{"compound": "L12 LaPb3", "space_group": "Pm-3m", "method": "PBE", "compression modulus [GPa]": 47}
{"compound": "orthorhombic scandium orthoniobate", "space_group": "Cmmm, No. 65", "method": "SevenNet-0 (machine-learned potential)", "compression modulus [GPa]": 178}
{"compound": "Ru3Ni", "space_group": "P-6m2", "method": "PBE", "compression modulus [GPa]": 274}
{"compound": "rhombohedral Zr3Sn3N8", "space_group": "R-3m, No. 166", "method": "SevenNet-0 (machine-learned potential)", "compression modulus [GPa]": 186}
{"compound": "BeZnS2", "space_group": "P3m1", "method": "optB88-vdW", "compression modulus [GPa]": 75}
{"compound": "cubic perovskite barium zirconium oxide", "method": "PBEsol", "compression modulus [GPa]": 163}
{"compound": "orthorhombic ordered In0.5Ga0.25Al0.25Sb", "space_group": "Pmm2, No. 25", "method": "PET-MAD-S 1.6 (machine-learned potential)", "compression modulus [GPa]": 45}
{"compound": "SnSi3C4", "space_group": "P-43m", "method": "GFN1-xTB (tight binding)", "compression modulus [GPa]": 191}
{"compound": "trigonal MoAlN2", "space_group": "P3m1, No. 156", "method": "PET-OMAD-S (machine-learned potential)", "compression modulus [GPa]": 234}
{"compound": "tetragonal YGe2NbO8", "space_group": "I-4, No. 82", "method": "SevenNet-l3i5 (machine-learned potential)", "compression modulus [GPa]": 187}
{"compound": "cubic copper monobromide", "space_group": "F-43m, No. 216", "system": "lattice fixed to that of CuCl", "experiment": "unstrained CuBr (F-43m): bulk modulus = 38.7 GPa", "method": "PET-OMat-S (machine-learned potential)", "compression modulus [GPa]": 96}
{"compound": "rhombohedral sodium metabismuthate", "space_group": "R3c, No. 161", "method": "r2SCAN", "compression modulus [GPa]": 108}